DFT results

We ran r²SCAN+rVV10 with HSE06 band edges on Li_Sr in Sr3Al2As4 [C2/c, monoclinic] (site 4e at 0 0.1 0.25, in the growth that favours it most) (remark: further charges may be stable) and found that its E_form (EF at midgap) is 0.22 eV.

We ran HSE06 on a H_i-Sr_Hf pair in HfZrO4 [Pc, monoclinic] (an ordered alloy) and found that its complex binding energy (positive means attraction) for (Sr_Hf-H_i)′ from Sr_Hf′′ + H_i• is 0.48 eV and its complex binding energy (positive means attraction) for (Sr_Hf-H_i)′′′ from Sr_Hf′′ + H_i′ is 0.39 eV.

When a (100)-oriented surface of SmTe2 [P4/nmm, tetragonal] (outermost layer half a plane of SmTe2, subsurface SmTe2) is calculated with r²SCAN+rVV10, the electron work function is 4.29 eV.

We ran r2SCAN on the (101) surface of KNaNdNbO5 [P4/nmm] (ending in Na over 2 O) and found that its surface relaxation Δz of the outer Na atoms (relative to the slab center, outward positive) is -0.19 Å.